Computed values

InGaZnO₄ in the amorphous phase, O atom (bonded to 2 In and 1 Ga at 1.86 to 2.31 Å), pristine structure from quench run 3 / DFT (r2SCAN) (remark: such values missed their lab check; a learned potential made the glass) / C_Q(¹⁷O): 3.69 MHz / EFG asymmetry parameter η: 0.41
amorphous In-Zn oxide (In:Zn = 1:1), O atom (bonded to 2 In and 1 Zn; to 2 In and 2 Zn without the defect; 3.33 Å from the defect) at an O vacancy (charge +2; the missing O was bonded to 1 In and 3 Zn; nearest metals Zn at 2.3 Å, Zn at 2.3 Å, Zn at 2.5 Å, In at 2.5 Å and Zn at 3.0 Å) / DFT (r2SCAN) (remark: such values missed their lab check; a learned potential made the glass) / C_Q(¹⁷O): 3.25 MHz / EFG asymmetry parameter η: 0.38
amorphous 3:2:1 indium-gallium-zinc oxide, O atom (bonded to 1 In, 1 Ga and 1 Zn; 3.90 Å from the defect) at an O vacancy holding one H (charge +1; as H on metal; the missing O was bonded to 2 In and 2 Ga; nearest metals Ga at 2.1 Å, In at 2.2 Å, In at 2.2 Å, Ga at 2.4 Å and In at 3.5 Å) / HSE06 on r²SCAN geometries (remark: such values missed their lab check; a learned potential made the glass; the sign means little, as η is near 1) / C_Q(¹⁷O): 4.37 MHz
amorphous 5:1:6 indium-gallium-zinc oxide, O atom (bonded to 2 In and 2 Zn; 3.50 Å from the defect) at an O vacancy (charge +2; the missing O was bonded to 2 In and 2 Zn; nearest metals Zn at 2.3 Å, In at 2.4 Å, Zn at 2.5 Å, In at 2.6 Å and Zn at 3.0 Å) / HSE06 on r²SCAN geometries (remark: such values missed their lab check; a learned potential made the glass; the sign means little, as η is near 1) / C_Q(¹⁷O): -2.99 MHz
amorphous In-Ga mixed oxide with a molar In-to-Ga ratio of 1:1, O atom (bonded to 2 In and 1 Ga; 2.56 Å from the defect) at an O vacancy (charge 0; the missing O was bonded to 1 In and 3 Ga; nearest metals In at 1.5 Å, Ga at 1.6 Å, Ga at 2.7 Å, Ga at 2.7 Å and Ga at 3.1 Å) / LAK on r²SCAN geometries (remark: such values missed their lab check; a learned potential made the glass; includes a lasting rearrangement of the glass) / C_Q(¹⁷O): 5.41 MHz
amorphous 1:3:6 indium-gallium-zinc oxide, O atom (bonded to 1 In, 1 Ga and 2 Zn; 3.12 Å from the defect) at an O vacancy holding one H (charge +1; as H on metal; the missing O was bonded to 1 In and 2 Zn; nearest metals Zn at 1.9 Å, In at 2.1 Å, Zn at 2.4 Å, Zn at 3.0 Å and Zn at 3.0 Å) / DFT (r2SCAN) (remark: such values missed their lab check; a learned potential made the glass) / C_Q(¹⁷O): -2.32 MHz / EFG asymmetry parameter η: 0.59
amorphous 3:1:2 indium-gallium-zinc oxide, O atom (bonded to 3 In and 1 Ga; 3.97 Å from the defect) at an O vacancy (charge 0; the missing O was bonded to 3 In and 1 Zn; nearest metals Zn at 1.6 Å, In at 1.9 Å, In at 2.5 Å, In at 2.9 Å and In at 3.1 Å) / HSE06 on r²SCAN geometries (remark: such values missed their lab check; a learned potential made the glass; it may ionize in a larger cell) / C_Q(¹⁷O): 2.54 MHz
amorphous 1:1:4 indium-gallium-zinc oxide, O atom (bonded to 1 In, 1 Ga and 1 Zn at 1.83 to 2.22 Å), pristine structure from quench run 4 / DFT (r2SCAN) (remark: such values missed their lab check; a learned potential made the glass) / C_Q(¹⁷O): 4.88 MHz / EFG asymmetry parameter η: 0.27
amorphous 4:2:3 indium-gallium-zinc oxide, O atom (bonded to 3 In at 2.03 to 2.08 Å), pristine structure from quench run 1 / LAK on r²SCAN geometries (remark: such values missed their lab check; a learned potential made the glass) / C_Q(¹⁷O): 3.87 MHz
amorphous 2:1:1 indium-gallium-zinc oxide, O atom (bonded to 3 In; 2.75 Å from the defect) at an O vacancy holding one H (charge +1; as H on metal; the missing O was bonded to 2 In and 2 Zn; nearest metals Zn at 1.8 Å, Zn at 2.0 Å, In at 2.3 Å, In at 2.6 Å and Ga at 3.4 Å) / LAK on r²SCAN geometries (remark: such values missed their lab check; a learned potential made the glass; the sign means little, as η is near 1) / C_Q(¹⁷O): 3.50 MHz
amorphous In-Ga-Zn oxide (In:Ga:Zn = 1:2:1), O atom (bonded to 1 In, 1 Ga and 1 Zn at 1.79 to 2.11 Å), defect-free, quenched sample 4 / LAK on r²SCAN geometries (remark: such values missed their lab check; a learned potential made the glass) / C_Q(¹⁷O): 4.45 MHz
amorphous Ga-Zn mixed oxide with a molar Ga-to-Zn ratio of 2:1, O atom (bonded to 2 Ga and 1 Zn; 3.58 Å from the defect) at interstitial H (charge -1; as a hydroxyl; nearest metals Ga at 2.4 Å, Zn at 2.4 Å, Ga at 2.7 Å, Ga at 2.9 Å and Ga at 2.9 Å) / LAK on r²SCAN geometries (remark: such values missed their lab check; a learned potential made the glass; metals trap two of the electrons, and in HSE06 such forms are almost never as stable as charge +1; includes a lasting rearrangement of the glass; the sign means little, as η is near 1) / C_Q(¹⁷O): -5.33 MHz
amorphous Ga2O3, O atom (bonded to 3 Ga at 1.82 to 1.91 Å), defect-free, quenched sample 3 / DFT (r2SCAN) (remark: such values missed their lab check; a learned potential made the glass) / C_Q(¹⁷O): 3.76 MHz / EFG asymmetry parameter η: 0.47
amorphous Ga-Zn mixed oxide with a molar Ga-to-Zn ratio of 1:5, O atom (bonded to 1 Ga and 3 Zn; 3.22 Å from the defect) at an O vacancy holding two H (charge +2; as one H on metal and a hydroxyl; the missing O was bonded to 4 Zn; nearest metals Zn at 2.1 Å, Zn at 2.2 Å, Zn at 2.3 Å, Zn at 2.8 Å and Zn at 3.7 Å) / HSE06 on r²SCAN geometries (remark: such values missed their lab check; a learned potential made the glass) / C_Q(¹⁷O): -2.92 MHz
amorphous 4:1:1 indium-gallium-zinc oxide, O atom (bonded to 2 In and 2 Ga; 3.54 Å from the defect) at interstitial H (charge +1; as a hydroxyl; nearest metals Ga at 2.4 Å, In at 2.6 Å, In at 2.6 Å, In at 2.9 Å and Ga at 3.2 Å) / LAK on r²SCAN geometries (remark: such values missed their lab check; a learned potential made the glass) / C_Q(¹⁷O): 2.89 MHz
amorphous 10:1:1 indium-gallium-zinc oxide, O atom (bonded to 3 In and 1 Ga at 1.88 to 2.24 Å), pristine structure from quench run 1 / LAK on r²SCAN geometries (remark: such values missed their lab check; a learned potential made the glass; the sign means little, as η is near 1) / C_Q(¹⁷O): -2.16 MHz